| Formula | Space group | System | measured | Theory | Remark | Result |
|---|---|---|---|---|---|---|
| Cu3In | I4/mmm | (100) surface, 9.5 Å thin film | - | MACE-MPA-0 (machine-learned potential) | - | surface energy per unit area 1.07 J/m2 |
| Si2C | I-4m2 | (100) surface, 6.5 Å thin film | - | HSE06 | doubtful: it includes the strain energy of another functional's geometry | surface energy per unit area 1.67 J/m2 |
| ordered Ge0.375Si0.625 | I-42m | P replacing Ge (site 1 of 2), 1 out of 12 | - | r²SCAN+rVV10 | - | substitution energy E_sub 0.33 eV |
| Cs2TlCl5 | I4mm | neutral vacancy on the Cs sublattice, 32-atom simulation cell | - | HSE06 | - | theoretical largest energy gap near the Fermi level 3.096 eV; net spin magnetic moment per cell 1 μB; highest spin magnetic moment among all atomic sites 0.065 μB |
| In2Ga2SnO8 | P-1 | Pb replacing In, 1 out of 4 | - | r²SCAN | - | cell parameter a 3.194 angstrom; unit cell dimension b 6.359 angstrom; lattice parameter c 8.551 angstrom; average distance from the impurity site to the 4 nearest atoms 2.172 angstrom; ΔV/V (per-atom volumes) 4.579 % |
| Au3Ag | Pmm2 | neutral Au-on-Ag antisite defect, 32-atom simulation cell | - | GGA-PBEsol | - | reflectance at 589 nm 68.18 %; 589 nm refractive index 1.176; k at 589 nm 3.170; 193 nm refractive index 1.459; k at 193 nm 1.323 |
| Y2ZnMnO6 | C2/m | Fe replacing Mn, 1 out of 4 | - | HSE06 | - | theoretical largest energy gap near the Fermi level 1.797 eV; theoretical occupied-unoccupied gap 1.797 eV; net spin magnetic moment per cell 13 μB; highest spin magnetic moment among all atomic sites 3.427 μB |
| AlSb | Cm | (010) surface, 6.4 Å thin film | AlSb (zincblende, F-43m): work function = 4.86 eV | HISS | - | E_vac − EF 4.14 eV |
| BaCaPb | P4/nmm | (101) surface, 4.4 Å thin film | - | r²SCAN+rVV10 | - | surface energy per unit area 0.60 J/m2 |
| ZnMn2SnO6 | R3 | neutral Mn-on-Sn antisite defect, 40-atom simulation cell, with respect to the elemental phases | - | BLYP | doubtful: it includes the strain energy of another functional's geometry | ΔEf -1.42 eV |
| CrAu8Ag2 | P-1 | (100) surface, 9.8 Å thin film | - | GGA-PBEsol | not the ground state | E_vac − EF 4.97 eV |
| SrBi2TiO6 | R3 | - | - | r²SCAN+D3(BJ) | - | formation enthalpy -2.28 eV/atom |